Computed values

diamond cubic Si in Fd-3m, cubic, Y interstitial defect (Y_i), in its lowest form at each charge; hybrid DFT (HSE06); formation enthalpy change ΔHf of the defect (q = +2, EF = E_VBM) at -1.5% hydrostatic volumetric strain: 237 meV; formation enthalpy change ΔHf of the defect (q = +2, EF = E_VBM) at +1.5% hydrostatic volumetric strain: -229 meV; ΔEf at -2% biaxial strain in the (001) plane, lowest-energy defect orientation, q = +2, EF = E_VBM: 547 meV; ΔEf at +2% biaxial strain in the (001) plane, lowest-energy defect orientation, q = +2, EF = E_VBM: -106 meV; formation enthalpy change of the defect in charge state +2 with uniaxial loading along [110] to -1% strain, preferred orientation, Fermi energy at the valence-band edge: 231 meV; formation enthalpy change of the defect in charge state +2 with uniaxial loading along [110] to +1% strain, preferred orientation, Fermi energy at the valence-band edge: -21 meV
hcp Ru, substitutional Mn atom (MnRu); DFT-PBEsol (remark: it may have changed its form; this method missed its lab check); hydrostatic strain-induced shift in formation energy at ΔV/V = -1.5%: -87 meV; hydrostatic strain-induced shift in formation energy at ΔV/V = +1.5%: 77 meV; strain-induced change in formation energy, (001) biaxial strain of -2%: -178 meV; strain-induced change in formation energy, (001) biaxial strain of +2%: 124 meV; formation energy relative to the unstrained crystal at -1% strain under [100] uniaxial stress: -31 meV
4H-SiC, F-P pair (FC–PC), in its lowest form at each charge; hybrid DFT (HSE06) (remark: not checked against measurements); ΔE^f (q = 0, hydrostatic, ΔV/V0 = -1.5%): 368 meV; ΔE^f (q = 0, hydrostatic, ΔV/V0 = +1.5%): -366 meV; E_form(ε_biax = -2%) − E_form(ε_biax = 0), (001) plane, q = 0: 290 meV; E_form(ε_biax = +2%) − E_form(ε_biax = 0), (001) plane, q = 0: -374 meV; change in defect formation energy at -1% strain under uniaxial stress along [100] for charge state 0, most favorable orientation: -19 meV; change in defect formation energy at +1% strain under uniaxial stress along [100] for charge state 0, most favorable orientation: -181 meV
fcc Au, substitutional Mg atom (MgAu); DFT-PBEsol (remark: this method missed its lab check); hydrostatic strain-induced shift in formation energy at ΔV/V = -1.5%: -8 meV; hydrostatic strain-induced shift in formation energy at ΔV/V = +1.5%: 4 meV; strain-induced change in formation energy, (111) biaxial strain of -2%: -19 meV; strain-induced change in formation energy, (111) biaxial strain of +2%: -7 meV; formation energy relative to the unstrained crystal at -1% strain under [100] uniaxial stress: -3 meV; formation energy relative to the unstrained crystal at +1% strain under [100] uniaxial stress: -2 meV
bixbyite In2O3 in Ia-3, vacancy of In next to interstitial H, in its lowest form at each charge; hybrid DFT (HSE06) (remark: not checked against measurements); formation enthalpy change ΔHf of the defect (q = -2, EF = E_VBM) at -1.5% hydrostatic volumetric strain: 46 meV; formation enthalpy change ΔHf of the defect (q = -2, EF = E_VBM) at +1.5% hydrostatic volumetric strain: -66 meV; ΔEf at -2% biaxial strain in the (001) plane, lowest-energy defect orientation, q = -2, EF = E_VBM: -134 meV; ΔEf at +2% biaxial strain in the (001) plane, lowest-energy defect orientation, q = -2, EF = E_VBM: -260 meV; formation enthalpy change of the defect in charge state -2 with uniaxial loading along [110] to -1% strain, preferred orientation, Fermi energy at the valence-band edge: -46 meV; formation enthalpy change of the defect in charge state -2 with uniaxial loading along [110] to +1% strain, preferred orientation, Fermi energy at the valence-band edge: -42 meV
InGaZnO4 in P2/m, monoclinic, Li-Sn pair (LiZn–SnIn), with its cations ordered, in its lowest form at each charge; hybrid DFT (HSE06) (remark: the pair may not be bound; the supercell may bias an open shell's anisotropy; not checked against measurements); formation enthalpy change ΔHf of the defect (q = +1, EF = E_VBM) at -1.5% hydrostatic volumetric strain: -16 meV; formation enthalpy change ΔHf of the defect (q = +1, EF = E_VBM) at +1.5% hydrostatic volumetric strain: 6 meV; E_form(ε_biax = +2%) − E_form(ε_biax = 0), (001) plane, q = +1, EF = EV: 164 meV; ΔEf (q = +1, EF = E_VBM) at -1% strain under uniaxial stress along [100]: -19 meV; ΔEf (q = +1, EF = E_VBM) at +1% strain under uniaxial stress along [100]: 20 meV
wurtzite GaN, Se substituting for N (SeN), in its lowest form at each charge; hybrid DFT (HSE06) (remark: not checked against measurements); formation enthalpy change ΔHf of the defect (q = +1, EF = E_VBM) at -1.5% hydrostatic volumetric strain: 309 meV; formation enthalpy change ΔHf of the defect (q = +1, EF = E_VBM) at +1.5% hydrostatic volumetric strain: -300 meV; E_form(ε_biax = -2%) − E_form(ε_biax = 0), (001) plane, q = +1, EF = EV: 684 meV; E_form(ε_biax = +2%) − E_form(ε_biax = 0), (001) plane, q = +1, EF = EV: -511 meV; ΔEf (q = +1, EF = E_VBM) at -1% strain under uniaxial stress along [100]: 150 meV; ΔEf (q = +1, EF = E_VBM) at +1% strain under uniaxial stress along [100]: -77 meV
MnP-type NiSi in Pnma, orthorhombic, C substituting for Si (CSi); DFT-PBEsol (remark: not checked against measurements); hydrostatic strain-induced shift in formation energy at ΔV/V = -1.5%: -98 meV; hydrostatic strain-induced shift in formation energy at ΔV/V = +1.5%: 86 meV; strain-induced change in formation energy, (001) biaxial strain of -2%: -276 meV; strain-induced change in formation energy, (001) biaxial strain of +2%: 161 meV; formation energy relative to the unstrained crystal at -1% strain under [100] uniaxial stress: -2 meV; formation energy relative to the unstrained crystal at +1% strain under [100] uniaxial stress: 0 meV
wurtzite AlN, Ge-H pair (Ge_Al–H_i), in its lowest form at each charge; hybrid DFT (HSE06) (remark: the pair may not be bound; not checked against measurements); formation enthalpy change ΔHf of the defect (q = +2, EF = E_VBM) at -1.5% hydrostatic volumetric strain: 130 meV; formation enthalpy change ΔHf of the defect (q = +2, EF = E_VBM) at +1.5% hydrostatic volumetric strain: -126 meV; E_form(ε_biax = -2%) − E_form(ε_biax = 0), (001) plane, q = +2, EF = EV: -137 meV; E_form(ε_biax = +2%) − E_form(ε_biax = 0), (001) plane, q = +2, EF = EV: 174 meV; formation enthalpy change of the defect in charge state +2 with uniaxial loading along [100] to -1% strain, preferred orientation, Fermi energy at the valence-band edge: -36 meV; formation enthalpy change of the defect in charge state +2 with uniaxial loading along [100] to +1% strain, preferred orientation, Fermi energy at the valence-band edge: 33 meV
alpha-quartz SiO2 in P3221, C on O's site next to interstitial F, in its lowest form at each charge; hybrid DFT (HSE06) (remark: the supercell may bias an open shell's anisotropy; not checked against measurements); ΔE^f (q = 0, hydrostatic, ΔV/V0 = -1.5%): 58 meV; ΔE^f (q = 0, hydrostatic, ΔV/V0 = +1.5%): -52 meV; E_form(ε_biax = -2%) − E_form(ε_biax = 0), (001) plane, q = 0: 167 meV; E_form(ε_biax = +2%) − E_form(ε_biax = 0), (001) plane, q = 0: -135 meV; change in defect formation energy at -1% strain under uniaxial stress along [100] for charge state 0, most favorable orientation: 18 meV; change in defect formation energy at +1% strain under uniaxial stress along [100] for charge state 0, most favorable orientation: -58 meV
L12 Al3Sc in Pm-3m, cubic, Fe substituting for Al (FeAl); DFT-PBEsol (remark: not checked against measurements); hydrostatic strain-induced shift in formation energy at ΔV/V = -1.5%: -43 meV; hydrostatic strain-induced shift in formation energy at ΔV/V = +1.5%: 42 meV; strain-induced change in formation energy for the most favourable defect orientation, (001) biaxial strain of -2%: -112 meV; strain-induced change in formation energy for the most favourable defect orientation, (001) biaxial strain of +2%: 73 meV; change in defect formation energy at -1% strain under uniaxial stress along [100], most favorable orientation: -22 meV; change in defect formation energy at +1% strain under uniaxial stress along [100], most favorable orientation: 14 meV
zircon-type ZrSiO4, F substituting for O (FO), in its lowest form at each charge; hybrid DFT (HSE06) (remark: not checked against measurements); formation enthalpy change ΔHf of the defect (q = +1, EF = E_VBM) at -1.5% hydrostatic volumetric strain: 25 meV; formation enthalpy change ΔHf of the defect (q = +1, EF = E_VBM) at +1.5% hydrostatic volumetric strain: -26 meV; E_form(ε_biax = -2%) − E_form(ε_biax = 0), (001) plane, q = +1, EF = EV: 36 meV; E_form(ε_biax = +2%) − E_form(ε_biax = 0), (001) plane, q = +1, EF = EV: -29 meV; formation enthalpy change of the defect in charge state +1 with uniaxial loading along [100] to -1% strain, preferred orientation, Fermi energy at the valence-band edge: -21 meV; formation enthalpy change of the defect in charge state +1 with uniaxial loading along [100] to +1% strain, preferred orientation, Fermi energy at the valence-band edge: -39 meV
monoclinic Ga2O3, Re substituting for Ga (ReGa), in its lowest form at each charge; hybrid DFT (HSE06) (remark: the supercell may bias an open shell's anisotropy; not checked against measurements); formation enthalpy change ΔHf of the defect (q = +1, EF = E_VBM) at -1.5% hydrostatic volumetric strain: 81 meV; formation enthalpy change ΔHf of the defect (q = +1, EF = E_VBM) at +1.5% hydrostatic volumetric strain: -78 meV; E_form(ε_biax = -2%) − E_form(ε_biax = 0), (001) plane, q = +1, EF = EV: 153 meV; E_form(ε_biax = +2%) − E_form(ε_biax = 0), (001) plane, q = +1, EF = EV: -61 meV; ΔEf (q = +1, EF = E_VBM) at -1% strain under uniaxial stress along [100]: 8 meV; ΔEf (q = +1, EF = E_VBM) at +1% strain under uniaxial stress along [100]: -6 meV
bixbyite Y2O3, H-H pair (H_i–H_i), in its lowest form at each charge; hybrid DFT (HSE06) (remark: not checked against measurements); ΔE^f (q = 0, hydrostatic, ΔV/V0 = -1.5%): 75 meV; ΔE^f (q = 0, hydrostatic, ΔV/V0 = +1.5%): -74 meV; ΔEf at -2% biaxial strain in the (001) plane, lowest-energy defect orientation, q = 0: 40 meV; ΔEf at +2% biaxial strain in the (001) plane, lowest-energy defect orientation, q = 0: -115 meV; change in defect formation energy at -1% strain under uniaxial stress along [110] for charge state 0, most favorable orientation: 2 meV; change in defect formation energy at +1% strain under uniaxial stress along [110] for charge state 0, most favorable orientation: -46 meV
monoclinic ZrO2 in P21/c, Pd on Zr's site, in its lowest form at each charge; hybrid DFT (HSE06) (remark: not checked against measurements); formation enthalpy change ΔHf of the defect (q = -2, EF = E_VBM) at -1.5% hydrostatic volumetric strain: 85 meV; formation enthalpy change ΔHf of the defect (q = -2, EF = E_VBM) at +1.5% hydrostatic volumetric strain: -81 meV; E_form(ε_biax = -2%) − E_form(ε_biax = 0), (001) plane, q = -2, EF = EV: 534 meV; E_form(ε_biax = +2%) − E_form(ε_biax = 0), (001) plane, q = -2, EF = EV: -366 meV; ΔEf (q = -2, EF = E_VBM) at -1% strain under uniaxial stress along [100]: 64 meV; ΔEf (q = -2, EF = E_VBM) at +1% strain under uniaxial stress along [100]: -75 meV
Nb in Im-3m, Pd on Nb's site; DFT-PBEsol (remark: this method makes the host too soft in shear; this method missed its lab check); hydrostatic strain-induced shift in formation energy at ΔV/V = -1.5%: -65 meV; hydrostatic strain-induced shift in formation energy at ΔV/V = +1.5%: 63 meV; strain-induced change in formation energy, (110) biaxial strain of -2%: -37 meV; strain-induced change in formation energy, (110) biaxial strain of +2%: 65 meV; formation energy relative to the unstrained crystal at -1% strain under [100] uniaxial stress: -15 meV; formation energy relative to the unstrained crystal at +1% strain under [100] uniaxial stress: 12 meV
rutile SnO2 in P42/mnm, Ga on Sn's site, in its lowest form at each charge; hybrid DFT (HSE06) (remark: not checked against measurements); formation enthalpy change ΔHf of the defect (q = -1, EF = E_VBM) at -1.5% hydrostatic volumetric strain: -78 meV; formation enthalpy change ΔHf of the defect (q = -1, EF = E_VBM) at +1.5% hydrostatic volumetric strain: 70 meV; E_form(ε_biax = -2%) − E_form(ε_biax = 0), (001) plane, q = -1, EF = EV: -87 meV; E_form(ε_biax = +2%) − E_form(ε_biax = 0), (001) plane, q = -1, EF = EV: 46 meV; ΔEf (q = -1, EF = E_VBM) at -1% strain under uniaxial stress along [100]: -5 meV; ΔEf (q = -1, EF = E_VBM) at +1% strain under uniaxial stress along [100]: 9 meV
HfZrO4 in Pc, monoclinic, Si-O pair (Si_Hf–O_i), an ordered alloy, in its lowest form at each charge; hybrid DFT (HSE06) (remark: not checked against measurements); formation enthalpy change ΔHf of the defect (q = -2, EF = E_VBM) at -1.5% hydrostatic volumetric strain: 131 meV; formation enthalpy change ΔHf of the defect (q = -2, EF = E_VBM) at +1.5% hydrostatic volumetric strain: -154 meV; E_form(ε_biax = -2%) − E_form(ε_biax = 0), (001) plane, q = -2, EF = EV: -204 meV; E_form(ε_biax = +2%) − E_form(ε_biax = 0), (001) plane, q = -2, EF = EV: -109 meV; ΔEf (q = -2, EF = E_VBM) at -1% strain under uniaxial stress along [100]: -26 meV; ΔEf (q = -2, EF = E_VBM) at +1% strain under uniaxial stress along [100]: -9 meV
CuAu-I ordered InGaAs2 in P-4m2, vacancy of In next to interstitial H, an ordered alloy, in its lowest form at each charge; hybrid DFT (HSE06) (remark: not checked against measurements); formation enthalpy change ΔHf of the defect (q = -2, EF = E_VBM) at -1.5% hydrostatic volumetric strain: -118 meV; formation enthalpy change ΔHf of the defect (q = -2, EF = E_VBM) at +1.5% hydrostatic volumetric strain: 99 meV; E_form(ε_biax = -2%) − E_form(ε_biax = 0), (001) plane, q = -2, EF = EV: -389 meV; E_form(ε_biax = +2%) − E_form(ε_biax = 0), (001) plane, q = -2, EF = EV: 231 meV; strain-induced shift in formation energy for the lowest-energy defect orientation, uniaxial stress along tetragonal [100], -1% strain, q = -2, EF = E_VBM: -175 meV; strain-induced shift in formation energy for the lowest-energy defect orientation, uniaxial stress along tetragonal [100], +1% strain, q = -2, EF = E_VBM: 1 meV
Rh in Fm-3m, cubic, substitutional W atom (WRh); DFT-PBEsol (remark: this method missed its lab check); hydrostatic strain-induced shift in formation energy at ΔV/V = -1.5%: 56 meV; hydrostatic strain-induced shift in formation energy at ΔV/V = +1.5%: -52 meV; strain-induced change in formation energy, (111) biaxial strain of -2%: 119 meV; strain-induced change in formation energy, (111) biaxial strain of +2%: -94 meV; formation energy relative to the unstrained crystal at -1% strain under [100] uniaxial stress: 14 meV; formation energy relative to the unstrained crystal at +1% strain under [100] uniaxial stress: -14 meV
β-Si3N4 in P63/m, interstitial Ir, in its lowest form at each charge; hybrid DFT (HSE06) (remark: the supercell may bias an open shell's anisotropy; not checked against measurements); formation enthalpy change ΔHf of the defect (q = +1, EF = E_VBM) at -1.5% hydrostatic volumetric strain: 80 meV; formation enthalpy change ΔHf of the defect (q = +1, EF = E_VBM) at +1.5% hydrostatic volumetric strain: -75 meV; E_form(ε_biax = -2%) − E_form(ε_biax = 0), (001) plane, q = +1, EF = EV: 164 meV; E_form(ε_biax = +2%) − E_form(ε_biax = 0), (001) plane, q = +1, EF = EV: -107 meV; formation enthalpy change of the defect in charge state +1 with uniaxial loading along [100] to -1% strain, preferred orientation, Fermi energy at the valence-band edge: 22 meV; formation enthalpy change of the defect in charge state +1 with uniaxial loading along [100] to +1% strain, preferred orientation, Fermi energy at the valence-band edge: -17 meV
A-La2O3, Si-vacancy pair (SiLa–VO), in its lowest form at each charge; hybrid DFT (HSE06) (remark: not checked against measurements); formation enthalpy change ΔHf of the defect (q = +3, EF = E_VBM) at -1.5% hydrostatic volumetric strain: 9 meV; formation enthalpy change ΔHf of the defect (q = +3, EF = E_VBM) at +1.5% hydrostatic volumetric strain: -39 meV; E_form(ε_biax = -2%) − E_form(ε_biax = 0), (001) plane, q = +3, EF = EV: -446 meV; formation enthalpy change of the defect in charge state +3 with uniaxial loading along [100] to -1% strain, preferred orientation, Fermi energy at the valence-band edge: 19 meV; formation enthalpy change of the defect in charge state +3 with uniaxial loading along [100] to +1% strain, preferred orientation, Fermi energy at the valence-band edge: 4 meV
monoclinic HfO2 in P21/c, F on O's site next to interstitial F, in its lowest form at each charge; hybrid DFT (HSE06) (remark: the supercell may bias an open shell's anisotropy; not checked against measurements); formation enthalpy change ΔHf of the defect (q = -1, EF = E_VBM) at -1.5% hydrostatic volumetric strain: 79 meV; formation enthalpy change ΔHf of the defect (q = -1, EF = E_VBM) at +1.5% hydrostatic volumetric strain: -53 meV; E_form(ε_biax = -2%) − E_form(ε_biax = 0), (001) plane, q = -1, EF = EV: 108 meV; E_form(ε_biax = +2%) − E_form(ε_biax = 0), (001) plane, q = -1, EF = EV: -112 meV; ΔEf (q = -1, EF = E_VBM) at -1% strain under uniaxial stress along [100]: 28 meV; ΔEf (q = -1, EF = E_VBM) at +1% strain under uniaxial stress along [100]: -35 meV
theta-CuAl2 in I4/mcm, tetragonal, Cu-site vacancy (VCu); DFT-PBEsol (remark: not checked against measurements); hydrostatic strain-induced shift in formation energy at ΔV/V = -1.5%: -62 meV; hydrostatic strain-induced shift in formation energy at ΔV/V = +1.5%: 55 meV; strain-induced change in formation energy, (001) biaxial strain of -2%: -144 meV; strain-induced change in formation energy, (001) biaxial strain of +2%: 67 meV; formation energy relative to the unstrained crystal at -1% strain under [100] uniaxial stress: -20 meV; formation energy relative to the unstrained crystal at +1% strain under [100] uniaxial stress: 13 meV